Computed values

PdPtB (Fdd2) by r²SCAN → modulus of elasticity in shear 51 GPa, Young's modulus 143 GPa
Cr-Pd-Cu compound CrPd2Cu (P4/mmm) by r²SCAN → modulus of elasticity in shear 59 GPa, Young's modulus 158 GPa
Na4Au3Ga (I4/mcm) by r²SCAN → modulus of elasticity in shear 14 GPa, Young's modulus 38 GPa
Ac3InS6 (Cmc21) by r2SCAN+rVV10 → modulus of elasticity in shear 21 GPa, Young's modulus 57 GPa
titanium oxide (Ti8O13) (R-3) by r2SCAN+U+rVV10 → modulus of elasticity in shear 66 GPa, Young's modulus 175 GPa
gallium tin sulfide (Ga2Sn2S5) (Pna2_1) by r²SCAN → modulus of elasticity in shear 17 GPa, Young's modulus 42 GPa
Dy-Ni-Ga compound Dy2Ni3Ga5 (Ibam) by r²SCAN → modulus of elasticity in shear 54 GPa, Young's modulus 141 GPa
δ′-Ti2N by r²SCAN → modulus of elasticity in shear 115 GPa, Young's modulus 287 GPa
tantalum aluminum carbide (Ta5Al3C) (P6_3/mcm) by r²SCAN → modulus of elasticity in shear 132 GPa, Young's modulus 323 GPa
La-Au-Bi compound LaAu8Bi3 (R3m) by r²SCAN → modulus of elasticity in shear 20 GPa, Young's modulus 57 GPa
HfMoO4 (I41/amd) by r2SCAN+U → modulus of elasticity in shear 145 GPa, Young's modulus 371 GPa
indium titanium oxide (In2Ti2O7) (C2/m) by r²SCAN → modulus of elasticity in shear 46 GPa, Young's modulus 124 GPa